Simulation summary

The (001) surface of PaP2 in P4/nmm was studied in r2SCAN+rVV10, where its surface energy γ equals 1.03 J m⁻².
Within r2SCAN, a (111) slab of B2 NiSi in #221 (spin-paired calculation) is found to have a surface energy γ of 0.61 J m⁻².
Within r2SCAN+rVV10, a (10-14) slab of Pb2SeTe in #166 is found to have a surface energy γ of 0.36 J m⁻².
Within r2SCAN, the (11-23) surface of Mn7F16 in R-3 is found to have a surface energy γ of 0.41 J m⁻².
A (110) slab of Pt5Au4 intermetallic in #139 was studied in r2SCAN, where its surface energy γ equals 1.45 J m⁻².
A (11-1) slab of wolframite InO4Ta in #13 was studied in r2SCAN+rVV10, where its surface energy γ equals 1.29 J m⁻².
Within r2SCAN, the (100) surface of Ca2HfO4 in Pbca is found to have a surface energy γ of 1.09 J m⁻².
A (010) slab of InAl4Sb5 (indium aluminum antimonide) in #44 was studied in r2SCAN+rVV10, where its surface energy γ equals 0.68 J m⁻².
Within r2SCAN, a (110) slab of BeMgP4Si2 in #82 is found to have a surface energy γ of 0.96 J m⁻².
Within r2SCAN, a (0001) slab of O6SrTeZr in #149 is found to have a surface energy γ of 0.78 J m⁻².
A (10-1) slab of Mg3In2S6 (magnesium indium sulfide) in #12 was studied in r2SCAN, where its surface energy γ equals 0.42 J m⁻².
Within r2SCAN, the (101) surface of BaH(OH) in P4/nmm is found to have a surface energy γ of 0.39 J m⁻².